gold nickel telluride (AuNi$_5$Te$_8$) (#119) was studied in HSE06, where its density of electronic states g(E) within roughly 0.4 eV on either side of the Fermi level equals 0.475 states/eV per atom.
Sn3Ge3Si (Cm) was studied in PBEsol, where its bulk modulus B equals 56 GPa.